Relaxed structures from a DFT study of an N vacancy near the interface of Al2SiO5 on GaN(0001)

They can include metastable forms and reference structures, such as a clean host or a free molecule. Learned potentials proposed many of the starting structures, and made any amorphous part.

A periodic cell (Al60Ga150H8N149O152Si30, charge +1), relaxed in HSE06:
549
Lattice="11.037 11.47 0 -11.92 11.47 0 0.5053 -0.5656 23.5528" pbc="T T T"
N -4.225 8.575 0.048
N 7.25 8.628 0.018
N -10.458 10.141 0.043
N -8.318 12.393 0.047
N -3.832 17.016 0.04
N 0.48 1.665 0.065
N 2.694 3.953 0.089
N -3.392 5.543 0.088
N -1.178 7.836 0.074
N 1 10.136 0.066
N -2.084 10.864 0.088
N 9.394 10.878 0.078
N 3.146 12.404 0.051
N 0.032 13.138 0.072
N 2.263 15.439 0.105
N -1.625 19.324 0.073
N 4.952 6.293 0.545
Ga -7.824 7.543 0.531
Ga 3.578 7.583 0.544
Ga -3.441 12.195 0.498
Ga 8.026 12.202 0.491
Ga -6.515 12.94 0.496
Ga 4.947 12.967 0.508
Ga -4.349 15.197 0.533
Ga 1.431 5.295 0.647
Ga -1.6 6 0.631
Ga -4.774 6.81 0.64
Ga -5.595 9.828 0.559
Ga 5.867 9.847 0.581
Ga -8.637 10.557 0.598
Ga 2.809 10.584 0.637
Ga 7.14 15.197 0.553
Ga -7.433 15.918 0.597
Ga 4.077 15.984 0.592
Ga 0.993 16.777 0.648
Ga -2.034 17.481 0.625
Ga -5.153 18.324 0.586
Ga -0.784 3.003 0.65
Ga 0.587 8.333 0.685
Ga -2.534 9.074 0.727
Ga -11.794 11.38 0.719
Ga -0.329 11.386 0.732
Ga -9.668 13.652 0.707
Ga 1.802 13.673 0.707
Ga -1.228 14.476 0.656
Ga 0.16 19.81 0.665
Ga -2.971 20.564 0.725
N -3.874 3.739 2.521
N -7.852 7.568 2.53
N -5.616 9.878 2.526
N 5.854 9.881 2.541
N -3.438 12.162 2.481
N 8.034 12.161 2.477
N -6.507 12.909 2.484
N 4.96 12.916 2.487
N -4.318 15.216 2.509
N -0.782 2.981 2.595
N 1.437 5.297 2.596
N -1.647 6.039 2.583
Ga 4.953 6.3 2.572
N -4.749 6.806 2.592
N 3.562 7.624 2.585
N 0.561 8.333 2.613
N -2.525 9.099 2.643
N -8.708 10.619 2.558
N 2.761 10.631 2.586
N -11.816 11.38 2.636
N -0.339 11.381 2.647
N -9.624 13.662 2.63
N 1.854 13.669 2.629
N -1.225 14.454 2.599
N -7.424 15.905 2.607
N 4.076 15.97 2.561
N 0.994 16.771 2.594
N -2.088 17.51 2.577
N -5.12 18.305 2.597
N 0.127 19.808 2.595
N -2.968 20.578 2.64
Ga -2.562 2.468 3.176
Ga 2.746 3.994 3.231
Ga -0.33 4.766 3.222
Ga -3.429 5.522 3.191
Ga -6.528 6.291 3.176
Ga -1.204 7.817 3.245
Ga -4.315 8.59 3.21
Ga 7.167 8.602 3.229
Ga -7.385 9.342 3.179
Ga 4.087 9.358 3.213
Ga -10.464 10.119 3.239
Ga -2.122 10.898 3.23
Ga 9.358 10.903 3.225
Ga -5.192 11.653 3.171
Ga 6.282 11.662 3.175
Ga -8.263 12.396 3.199
Ga 3.208 12.407 3.214
Ga -3.006 13.942 3.174
Ga -6.071 14.689 3.182
Ga 5.399 14.701 3.169
Ga 2.316 15.473 3.204
Ga -0.77 16.241 3.22
Ga -3.865 16.992 3.199
Ga 1.453 18.54 3.235
Ga -1.641 19.291 3.232
Ga 0.533 1.7 3.255
Ga 1.877 7.062 3.271
Ga 1.006 10.117 3.254
Ga 0.09 13.174 3.26
N -2.55 2.463 5.132
N -3.425 5.526 5.147
N -6.528 6.294 5.135
N -7.398 9.356 5.142
N -5.197 11.664 5.133
N 6.283 11.65 5.136
N -2.996 13.939 5.131
N -6.085 14.733 5.141
N 5.396 14.7 5.127
N 0.549 1.702 5.2
N 2.768 4.017 5.182
N -0.326 4.761 5.167
N 1.907 7.052 5.209
N -1.194 7.828 5.189
N -4.314 8.598 5.161
N 7.135 8.573 5.176
N 4.089 9.323 5.17
N -10.484 10.125 5.185
N 0.997 10.118 5.197
N -2.109 10.892 5.175
N 9.363 10.885 5.171
N -8.28 12.409 5.158
N 3.197 12.392 5.169
N 0.1 13.166 5.202
N 2.303 15.46 5.16
N -0.786 16.237 5.164
N -3.906 17.003 5.155
N 1.432 18.537 5.179
N -1.654 19.301 5.177
Ga 0.099 -0.089 5.829
Ga 2.325 2.216 5.819
Ga -0.788 2.978 5.79
Ga -3.877 3.737 5.769
Ga 4.534 4.576 5.784
Ga 1.432 5.272 5.817
Ga -1.657 6.037 5.783
Ga -4.767 6.804 5.771
Ga 6.637 6.781 5.779
Ga 3.699 7.523 5.816
Ga -7.83 7.573 5.797
Ga 0.573 8.342 5.844
Ga -2.546 9.1 5.801
Ga 8.921 9.091 5.801
Ga -5.642 9.873 5.791
Ga 5.836 9.872 5.807
Ga -8.715 10.622 5.819
Ga 2.761 10.609 5.836
Ga -0.342 11.381 5.836
Ga -3.433 12.163 5.795
Ga 8.045 12.161 5.796
Ga -6.526 12.937 5.785
Ga 4.956 12.926 5.785
Ga 1.874 13.678 5.816
Ga -1.231 14.45 5.789
Ga -4.315 15.208 5.779
Ga 4.072 15.983 5.773
Ga 0.99 16.746 5.794
Ga -2.115 17.515 5.782
Ga 0.116 19.815 5.824
N -0.783 2.978 7.738
N -3.878 3.734 7.72
N 4.506 4.524 7.734
N -1.648 6.04 7.723
N -4.774 6.803 7.721
N 6.694 6.796 7.727
N -7.833 7.569 7.741
N 8.928 9.095 7.749
N -5.65 9.873 7.744
N -3.423 12.161 7.743
N 8.054 12.16 7.744
N -6.535 12.936 7.728
N 4.942 12.933 7.73
N -1.223 14.448 7.737
N -4.316 15.204 7.726
N 4.062 15.984 7.724
N 0.993 16.748 7.739
N -2.094 17.512 7.721
N 0.088 -0.094 7.791
N 2.307 2.208 7.782
N 1.432 5.277 7.756
N 3.651 7.559 7.757
N 0.57 8.359 7.79
N -2.547 9.096 7.753
N 5.827 9.874 7.754
N -8.729 10.618 7.783
N 2.748 10.614 7.794
N -0.351 11.375 7.797
N 1.865 13.675 7.782
N 0.124 19.83 7.775
Ga -3.429 5.535 8.306
Ga -5.202 11.667 8.348
Ga -3.87 17.005 8.309
Ga 0.522 1.698 8.389
Ga -2.544 2.476 8.374
Ga 2.75 4.007 8.392
Ga -0.332 4.76 8.361
Ga -6.535 6.284 8.396
Ga 4.945 6.284 8.429
Ga 1.886 7.059 8.398
Ga -1.206 7.825 8.367
Ga -4.324 8.585 8.367
Ga 7.154 8.583 8.362
Ga -7.405 9.331 8.428
Ga 4.071 9.332 8.434
Ga -2.129 10.871 8.423
Ga 9.348 10.871 8.421
Ga 6.276 11.671 8.352
Ga -8.277 12.395 8.407
Ga 3.2 12.396 8.412
Ga 0.083 13.168 8.392
Ga -2.981 13.944 8.375
Ga -6.094 14.719 8.36
Ga 5.38 14.721 8.362
Ga 2.311 15.477 8.387
Ga -0.768 16.232 8.352
Ga 1.448 18.532 8.383
Ga -1.645 19.297 8.363
Ga -10.488 10.139 8.465
Ga 0.989 10.139 8.481
N -3.409 5.546 10.231
N -3.851 17.02 10.233
N -2.533 2.492 10.333
N -0.318 4.755 10.307
N 1.889 7.058 10.329
N -1.175 7.811 10.302
N -4.338 8.574 10.311
N 7.141 8.566 10.298
N -5.21 11.698 10.272
N 6.267 11.698 10.275
N -2.971 13.964 10.333
N -6.108 14.738 10.303
N 5.37 14.736 10.307
N -0.754 16.226 10.3
N 1.452 18.528 10.314
N -1.614 19.284 10.298
N 0.501 1.694 10.352
N 2.736 4.007 10.356
N -6.543 6.26 10.353
N 4.936 6.263 10.375
N -7.407 9.303 10.382
N 4.065 9.3 10.383
N -2.171 10.863 10.396
N 9.305 10.861 10.397
N -8.282 12.391 10.372
N 3.196 12.389 10.379
N 0.061 13.163 10.355
N 2.296 15.476 10.354
N -10.504 10.172 10.477
N 0.974 10.17 10.493
Ga -1.655 6.039 10.85
Ga -4.324 15.264 10.847
Ga -2.09 17.51 10.843
Ga 2.284 2.206 10.876
Ga -3.885 3.794 10.853
Ga -4.764 6.778 10.881
Ga 6.718 6.78 10.895
Ga -5.636 9.89 10.916
Ga 5.842 9.882 10.893
Ga -6.517 12.94 10.932
Ga 4.959 12.94 10.938
Ga 1.843 13.677 10.884
Ga 0.99 16.774 10.945
Ga 0.14 19.795 10.939
Ga -0.783 3.006 10.971
Ga 4.495 4.506 11.033
Ga 1.424 5.301 10.954
Ga 0.573 8.324 10.954
Ga -2.567 9.025 11
Ga 8.908 9.021 10.995
Ga -0.44 11.409 11.046
Ga 11.04 11.408 11.036
Ga -3.48 12.188 10.959
Ga 7.996 12.187 10.961
Ga -1.219 14.477 10.969
Ga 4.054 15.978 11.035
Ga -7.843 7.523 11.104
Ga 3.631 7.527 11.115
Ga -8.669 10.598 11.097
Ga 2.811 10.598 11.112
H -2.42 8.7 12.491
H -2.902 20.14 12.482
O 5.996 10.308 12.61
O -5.492 10.364 12.631
O 2.229 2.089 12.738
O -3.914 3.825 12.7
O -1.699 5.67 12.693
O -4.64 6.402 12.665
O 1.787 13.554 12.746
O -4.355 15.3 12.694
O -2.129 17.136 12.685
O -5.08 17.878 12.68
O 1.159 5.463 12.848
O 0.917 8.182 12.775
O -3.578 12.554 12.826
O 7.895 12.553 12.831
O -6.468 13.299 12.791
O 5.008 13.29 12.8
O 0.739 16.933 12.842
O 0.52 19.661 12.751
O -0.405 0.38 12.887
O -0.38 3.16 12.876
O 4.15 4.165 12.894
O 3.533 7.087 12.889
O -8.203 10.487 12.869
O 3.28 10.475 12.884
O -0.848 11.844 12.897
O -0.813 14.627 12.872
O 3.709 15.63 12.902
O 3.115 18.549 12.881
Al -4.809 13.734 13.405
Al 6.663 13.731 13.418
Al 0.607 1.777 13.497
Al -0.355 4.833 13.482
Al -3.296 5.429 13.497
Al 0.166 13.241 13.509
Al -0.777 16.301 13.465
Al -3.726 16.904 13.488
Al -8.059 13.721 13.584
Al 3.417 13.712 13.597
Al 2.11 6.676 13.771
Al 1.702 18.13 13.778
Al -2.429 11.652 13.887
Al 9.057 11.654 13.878
O -3.353 10.088 14.016
O 8.131 10.097 14.014
Si -5.037 10.07 14.11
Si 6.446 10.072 14.096
Si 0.525 8.829 14.207
Si 0.104 20.295 14.177
Al -5.134 7.037 14.262
Al 6.365 7.043 14.289
Si 4.253 4.78 14.416
O -10.157 10.214 14.439
O 1.32 10.209 14.445
Si -8.63 10.823 14.364
Si 2.852 10.812 14.381
Si 3.826 16.237 14.429
O -1.004 8.897 14.535
O -1.431 20.372 14.458
O -3.363 7.035 14.605
O -5.555 8.636 14.607
O 5.958 8.645 14.647
O -3.779 18.509 14.6
O -8.462 12.39 14.653
O 3.003 12.381 14.663
O 5.524 5.62 14.829
Al 8.834 8.639 14.839
O 5.108 17.07 14.826
O -2.73 4.485 14.871
Al -2.671 8.634 14.871
O -3.192 15.951 14.865
O 2.91 5.503 15.057
O 1.134 7.545 15.091
O 6.018 11.191 15.142
O -4.804 13.814 15.081
O 6.681 13.871 15.092
O -7.843 14.737 15.11
O 3.648 14.728 15.123
O 2.497 16.979 15.079
O 0.698 19.01 15.072
O 0.771 1.694 15.167
O -5.434 11.147 15.215
O 0.317 13.158 15.18
O -0.732 16.704 15.238
O -0.294 5.246 15.261
O -2.225 12.206 15.472
O 9.283 12.207 15.463
O -7.95 10.293 15.818
O 3.542 10.284 15.831
Si -1.721 4.757 16.02
Si -2.159 16.211 15.996
Al 0.078 6.762 16.443
O -2.971 9.198 16.441
O 8.645 9.217 16.424
Al -0.345 18.207 16.425
Al 1.03 0.798 16.552
Al -6.371 11.129 16.644
Al 5.159 11.103 16.63
Al 0.609 12.278 16.571
Si -5.251 13.881 16.57
Si 6.224 13.905 16.58
Al 3.168 13.845 16.71
Al -8.344 13.858 16.686
O -1.389 3.362 16.838
O -6.639 12.991 16.839
O 4.862 12.983 16.826
O -1.827 14.823 16.807
O 1.744 3.49 16.902
Al 2.729 5.029 16.885
O -10.743 10.554 16.876
O 0.759 10.565 16.884
O 1.318 14.962 16.904
Al 2.325 16.485 16.942
O -2.212 17.566 16.928
O -1.786 6.111 16.951
Al -2.452 12.806 17.022
Al 9.038 12.827 17
O 6.126 15.346 17.241
O -5.346 15.351 17.166
O -9.26 12.431 17.275
O 2.235 12.437 17.296
O 1.456 6.172 17.409
O -0.322 8.148 17.434
Al -8.873 10.615 17.354
Al 2.652 10.635 17.384
O 1.02 17.636 17.405
O -0.779 19.591 17.409
O 3.891 6.658 17.528
O 6.761 6.814 17.542
O 7.336 13.091 17.539
O -4.16 13.104 17.573
Al -0.22 14.705 17.638
Al 0.22 3.227 17.662
O 3.95 3.888 17.697
O 6.545 10.166 17.732
O 3.437 18.002 17.662
O -4.78 6.756 17.785
Si 8.143 9.707 17.82
O 3.527 15.303 17.75
O -0.186 1.381 17.864
Si -3.338 9.687 17.881
O -4.942 10.15 17.911
O -0.621 12.859 17.869
Si 0.393 9.425 17.993
Si -0.066 20.864 17.973
Al -3.047 6.721 18.236
O 2.027 9.051 18.198
O -7.314 10.756 18.183
O 4.212 10.806 18.197
O -2.529 11.167 18.209
O 8.925 11.187 18.233
Al -3.465 18.224 18.157
O 1.569 20.494 18.165
Si 5.346 6.975 18.261
Al 2.44 7.32 18.398
Al 1.978 18.764 18.438
Si -6.194 6.796 18.522
Al -6.416 15.539 18.495
Al 5.067 15.482 18.609
O -3.012 8.418 18.845
O 8.409 8.442 18.816
O -0.155 4.092 19.117
O 5.03 8.309 19.111
Al -6.171 9.868 19.143
O -0.588 15.639 19.052
Al 5.454 10.063 19.185
O -0.22 10.218 19.224
Al 10.312 11.612 19.248
O -0.682 21.65 19.206
O -2.632 5.3 19.269
O 5.4 5.657 19.32
O -6.633 8.184 19.268
Al -1.177 11.633 19.256
O -3.093 16.818 19.264
Al 7.102 13.191 19.396
Al -4.347 13.374 19.449
O -2.693 14.07 19.403
O -2.312 2.543 19.479
O -5.771 14.39 19.649
Si -2.106 15.613 19.616
O 4.886 16.983 19.565
Si -1.693 4.086 19.651
O 5.75 14.255 19.662
O 2.201 6.919 20.012
O 6.635 11.544 19.965
O 1.659 18.442 20.058
O -4.475 11.8 20.232
O -0.783 0.902 20.895
O -6.006 10.02 20.939
O -1.223 12.407 20.899
Al 5.605 6.018 21.042
O 5.353 9.996 21.058
O -1.715 15.331 21.243
O 1.42 2.572 21.322
O -1.309 3.827 21.278
O 2.38 4.71 21.326
O -2.047 7.223 21.32
O -5.112 7.47 21.326
O 6.367 7.54 21.314
O 8.049 9.877 21.338
O -10.172 11.105 21.304
O 1.308 11.099 21.335
O -4.198 13.92 21.35
O 0.992 14.048 21.335
O 1.909 16.199 21.329
O -2.491 18.795 21.306
O 2.917 9.023 21.391
O -8.49 9.113 21.353
O -3.372 9.768 21.376
O 7.23 13.429 21.354
O -7.337 13.927 21.432
O 4.176 14.074 21.44
Al -2.029 2.152 21.521
Al -5.819 5.857 21.525
O 0.406 6.053 21.483
Si 2.401 6.344 21.499
Al -6.834 8.446 21.535
O 0.246 8.643 21.465
Si -4.609 10.774 21.465
Si 6.749 10.8 21.472
Al -2.456 13.681 21.525
Si 5.806 14.392 21.525
O 6.255 15.937 21.508
O -0.096 17.517 21.5
Si 1.978 17.829 21.507
O 3.615 18.165 21.533
O -0.156 20.117 21.463
Al 0.497 4.224 21.603
O 4.079 6.691 21.59
Al 4.586 8.484 21.644
Si -5.768 14.469 21.552
Al 0.061 15.716 21.619
Al -3.517 8.066 21.7
Al 7.961 8.162 21.669
O -5.69 16.07 21.671
Al 0.833 0.992 21.762
Al 3.067 3.17 21.799
Si -9.918 9.608 21.82
Si 1.518 9.597 21.848
Al 0.393 12.471 21.766
Al 2.624 14.676 21.815
Si -0.567 7.304 21.878
Si -1.009 18.801 21.874
H -2.925 4.996 22.623
H -1.584 10.217 22.624
H 9.904 10.236 22.614
H 3.594 11.837 22.586
H -7.861 11.852 22.582
H -3.313 16.468 22.575
N -4.708 11.11 23.241
N 6.733 11.123 23.251
N -1.999 1.936 23.423
N 2.313 6.527 23.382
N -2.444 13.407 23.422
N -5.617 14.147 23.435
N 5.884 14.157 23.429
N 1.887 18.002 23.385
N 0.226 4.176 23.528
N -5.994 5.712 23.54
N -6.816 8.753 23.483
N 4.632 8.769 23.539
N -0.217 15.648 23.538
